Computed values

We ran r2SCAN+U on triclinic MgCo$_{4}$(P$_{2}$O$_{7}$)$_{4}$ (space group P1) and found that its nearest neighbours (P–O) is 1.49 Å, its nearest neighbours (Co–O) is 1.82 Å and its nearest neighbours (Mg–O) is 2.07 Å.
We ran r2SCAN+rVV10 on C24H32O5 (space group P1) and found that its nearest neighbours (H–O) is 0.98 Å, its nearest neighbours (C–H) is 1.08 Å, its nearest neighbours (C–O) is 1.22 Å and its nearest neighbours (C–C) is 1.38 Å.
When cubic hafnium metal (Hf) (space group Im$\bar{3}$m) is calculated with r2SCAN, the nearest neighbours (Hf–Hf) is 3.06 Å.
We ran r2SCAN on tetragonal CaYAu$_{5}$Ga$_{2}$ (space group P4/mmm) and found that its nearest neighbours (Ga–Ga) is 2.41 Å, its nearest neighbours (Au–Ga) is 2.54 Å, its nearest neighbours (Au–Au) is 3.03 Å, its nearest neighbours (Ca–Au) is 3.03 Å and its nearest neighbours (Y–Au) is 3.29 Å.
When trigonal KTbSnCl$_{6}$ (space group P$\bar{3}$1c) is calculated with r2SCAN+rVV10, the nearest neighbours (Tb–Cl) is 2.65 Å, the nearest neighbours (Sn–Cl) is 2.83 Å and the nearest neighbours (K–Cl) is 3.10 Å.
We ran r2SCAN on monoclinic SrNi$_{3}$As$_{2}$ (space group C2/m) and found that its nearest neighbours (Ni–As) is 2.29 Å and its nearest neighbours (Sr–As) is 3.15 Å.
We ran r2SCAN+rVV10 on Sc2PuBr6 (space group C2/m) and found that its nearest neighbours (Sc–Br) is 2.69 Å and its nearest neighbours (Pu–Br) is 2.95 Å.
We ran r2SCAN on rhombohedral Re$_{6}$P$_{13}$ (space group R$\bar{3}$) and found that its nearest neighbours (P–P) is 2.16 Å and its nearest neighbours (Re–P) is 2.28 Å.
When rhombohedral Na$_{4}$Bi$_{3}$InS$_{8}$ (space group R$\bar{3}$m) is calculated with r2SCAN, the nearest neighbours (In–S) is 2.69 Å, the nearest neighbours (Bi–S) is 2.82 Å and the nearest neighbours (Na–S) is 2.89 Å.
When YAu11Ga (space group C2/m) is calculated with r2SCAN, the nearest neighbours (Au–Ga) is 2.56 Å, the nearest neighbours (Au–Au) is 2.72 Å and the nearest neighbours (Y–Au) is 3.28 Å.
When monoclinic K$_{2}$FeNp$_{3}$O$_{12}$ (space group C2/m) is calculated with r2SCAN, the nearest neighbours (Np–O) is 1.91 Å, the nearest neighbours (Fe–O) is 1.97 Å and the nearest neighbours (K–O) is 3.00 Å.
When monoclinic Mg$_{6}$AgIn$_{3}$ (space group P2$_{1}$/m) is calculated with r2SCAN, the nearest neighbours (Mg–Ag) is 2.94 Å, the nearest neighbours (Mg–Mg) is 3.03 Å and the nearest neighbours (Mg–In) is 3.08 Å.
We ran r2SCAN+rVV10 on Ag5Br6 (space group C2/m) and found that its nearest neighbours (Ag–Br) is 2.75 Å.
When tetragonal NbZnGaAl (space group I$\bar{4}$m2) is calculated with r2SCAN, the nearest neighbours (Nb–Ga) is 2.65 Å and the nearest neighbours (Zn–Al) is 2.65 Å.
We ran r2SCAN on Sc3Pt2Si3 (space group Cmcm) and found that its nearest neighbours (Si–Si) is 2.41 Å, its nearest neighbours (Pt–Si) is 2.42 Å, its nearest neighbours (Sc–Pt) is 2.83 Å and its nearest neighbours (Sc–Si) is 2.84 Å.
When tetragonal Ti$_{2}$NiPdAu$_{2}$Al$_{2}$ (space group P$\bar{4}$m2) is calculated with r2SCAN, the nearest neighbours (Ti–Au) is 2.66 Å, the nearest neighbours (Ti–Ni) is 2.66 Å, the nearest neighbours (Au–Al) is 2.68 Å, the nearest neighbours (Ni–Al) is 2.68 Å and the nearest neighbours (Pd–Al) is 2.72 Å.
We ran r2SCAN on monoclinic NiSc$_{6}$Se$_{5}$ (space group C2/m) and found that its nearest neighbours (Ni–Sc) is 2.48 Å and its nearest neighbours (Sc–Se) is 2.74 Å.
When cubic Mg$_{6}$Co$_{16}$Si$_{7}$ (space group Fm$\bar{3}$m) is calculated with r2SCAN, the nearest neighbours (Co–Si) is 2.30 Å and the nearest neighbours (Mg–Co) is 2.74 Å.
When monoclinic C$_{8}$H$_{14}$O$_{10}$S$_{2}$ (space group P2$_{1}$) is calculated with r2SCAN+rVV10, the nearest neighbours (H–O) is 0.98 Å, the nearest neighbours (C–H) is 1.09 Å, the nearest neighbours (C–O) is 1.20 Å and the nearest neighbours (O–S) is 1.43 Å.
When hexagonal Sc$_{2}$Fe$_{3}$Co (space group P6$_{3}$/mmc) is calculated with r2SCAN, the nearest neighbours (Fe–Co) is 2.48 Å and the nearest neighbours (Sc–Fe) is 2.90 Å.
We ran r2SCAN on orthorhombic Sr$_{2}$Au$_{2}$Al (space group Fdd2) and found that its nearest neighbours (Au–Al) is 2.61 Å and its nearest neighbours (Sr–Au) is 3.22 Å.
When orthorhombic ZrVGa$_{2}$ (space group Pnma) is calculated with r2SCAN, the nearest neighbours (Ga–Ga) is 2.55 Å, the nearest neighbours (V–Ga) is 2.62 Å and the nearest neighbours (Zr–Ga) is 2.77 Å.
We ran r2SCAN+U on monoclinic Rb$_{2}$TlNpBr$_{6}$ (space group P2$_{1}$/c) and found that its nearest neighbours (Np–Br) is 2.90 Å, its nearest neighbours (Tl–Br) is 3.27 Å and its nearest neighbours (Rb–Br) is 3.44 Å.
When monoclinic CsRbSiTe$_{3}$ (space group C2/m) is calculated with r2SCAN+rVV10, the nearest neighbours (Si–Te) is 2.46 Å, the nearest neighbours (Rb–Te) is 3.59 Å and the nearest neighbours (Cs–Te) is 3.78 Å.